First-principles data

When monoclinic Nb2Cr3C2 (#12) is calculated with r²SCAN, the density of states within about 0.4 eV of the Fermi energy is 0.600 states/eV per atom, the G_H is 142.6 GPa, the Young's modulus (Voigt–Reuss–Hill average) is 367.1 GPa, the ν (Hill average) is 0.287, the longitudinal wave velocity of the polycrystalline aggregate is 7.775 km/s and the polycrystalline transverse sound velocity is 4.246 km/s.